Task: estimate the r2SCAN result for the (11-20) face of AgAu4Ga2La in R-3m (d_slab = 8.9 Å).
Answer: electron work function 4.18 eV

Q: What does r2SCAN give for the (100) face of ordered Mn2Ga0.5Al0.5 in Cmmm (d_slab = 3.9 Å)?
A: The electron work function is 4.55 eV.

Q: What does LDA give for the (110) surface of Sc5RhAu4 in P4/mmm (4.7 Å film)?
A: The electron work function is 3.36 eV.

Task: estimate the HSE06 result for a (10-10) film of Sc3RhNi2Sn3 (about 13 Å thick (on the ordered crystal's own axes), with Hf for the outermost Sc).
Answer: electron work function 4.21 eV

Task: estimate the rMS-RPBEl result for the (100) face of CuZn8 in I4/mmm (d_slab = 8.0 Å).
Answer: electron work function 4.07 eV

Q: What does HSE06 give for a (101) film of Zr3Fe2Au (about 9 Å thick (on the ordered crystal's own axes), with Co for the outermost Fe) (remark: doubtful)?
A: The electron work function is 3.83 eV.

Task: estimate the r2SCAN result for a slab model of the (100) surface of CdMgO6Zn4 (~13 Å thick ({001} of the parent tetragonal lattice), outermost Zn replaced by Cu) (remark: doubtful).
Answer: electron work function 5.37 eV

Q: What does HISS give for the (010) face of Ca6FO5 in C2/m (d_slab = 15.2 Å)?
A: The electron work function is 3.06 eV.

Q: What does PBEsol give for the (100) surface of CaYIr2Ga in Imm2 (10.1 Å film)?
A: The electron work function is 3.46 eV.

Task: estimate the PBEsol result for the (100) face of AuBi2Sm in P4/nmm (d_slab = 4.6 Å).
Answer: electron work function 3.74 eV

Q: What does r²SCAN+SOC give for the (110) surface of TaRu3Al2 in P4/mmm (8.7 Å film)?
A: The electron work function is 4.72 eV.

Q: What does PBEsol give for the (110) face of rocksalt cerium mononitride (d_slab = 3.5 Å)?
A: The electron work function is 2.34 eV.

Task: estimate the PBEsol result for the (11-20) face of ordered YAs0.5Sb0.5 in P63/mmc (d_slab = 10.4 Å).
Answer: electron work function 3.89 eV

Q: What does LDA give for the (10-11) face of omega-phase titanium (d_slab = 11.4 Å)?
A: The electron work function is 3.90 eV.
When Ti (P63/mmc) is measured, the work function is 4.09 eV (mean of literature values).

Task: estimate the PBEsol result for the (010) face of Ni2Sc2Si in C2/c (d_slab = 5.0 Å).
Answer: electron work function 3.69 eV

Task: estimate the r2SCAN result for the (11-20) face of CuPY in P-6m2 (d_slab = 11.7 Å).
Answer: electron work function 3.86 eV

Task: estimate the HSE06 result for the (100) face of Cu3NiPt2 in C2/m (d_slab = 7.8 Å).
Answer: electron work function 4.74 eV

Q: What does rMS-RPBEl give for a two-dimensional (2D) nanosheet of FeNiSe4 in C2/m (1 monolayer)?
A: The electron work function is 5.11 eV.

Task: estimate the PBEsol result for the (010) face of La3PSe2 in C2/m (d_slab = 19.1 Å).
Answer: electron work function 2.65 eV

Task: estimate the HSE06 result for a slab model of the (010) surface of Hf2In3Zr (~13 Å thick ({110} of the parent tetragonal lattice), outermost In replaced by Cd).
Answer: electron work function 3.93 eV

Q: What does rVV10 give for a two-dimensional (2D) nanosheet of tantalum ditelluride (TaTe2) in P-6m2 (2-layer-thick film)?
A: The electron work function is 5.09 eV.

Task: estimate the r2SCAN result for the (110) face of Fe5Sb4 in I4/m (d_slab = 19.6 Å) (remark: doubtful).
Answer: electron work function 4.57 eV

Task: estimate the PBEsol result for the (010) face of Ga2La3Rh4 in C2/m (d_slab = 6.3 Å).
Answer: electron work function 3.30 eV

Task: estimate the r2SCAN result for the (001) face of FeSc4Te in C2/c (d_slab = 7.6 Å).
Answer: electron work function 3.09 eV

Q: What does MS0 give for a slab model of the (010) surface of dichromium boride (Cr2B) (~7 Å thick, outermost Cr replaced by Mo) (remark: doubtful)?
A: The electron work function is 3.52 eV.

Task: estimate the rev-vdW-DF2 result for the (0001) face of Ir3Sc4 in R-3m (d_slab = 21.9 Å).
Answer: electron work function 2.99 eV

Task: estimate the PBEsol+SOC result for the (110) face of CoRh2Ru in P4/mmm (d_slab = 3.7 Å).
Answer: electron work function 5.06 eV

Task: estimate the r²SCAN+SOC result for the (10-10) face of In3La3Rh2 in P-62m (d_slab = 6.6 Å).
Answer: electron work function 3.10 eV

Q: What does HSE06 give for Sn substituting for In (site 1 of 7) in a sheet of In7GaSe5S3 (1 in 14) (remark: doubtful)?
A: The electron work function is 4.44 eV.

Q: What does HSE06 give for the (100) face of Ge4Mo3Zr2 in P21/c (d_slab = 12.8 Å)?
A: The electron work function is 4.46 eV.

Q: What does HSE06 give for the (010) face of Au4Ga2Y3 in C2/m (d_slab = 4.5 Å)?
A: The electron work function is 3.94 eV.

Task: estimate the r²SCAN+D3(BJ) result for the (100) surface of Mg8Bi in I4/mmm (9.7 Å film).
Answer: electron work function 3.56 eV